Computed values

PBEsol gives C15 ZrCr2 [Fd-3m, no. 227] a net magnetization of 0.00 μB per atom.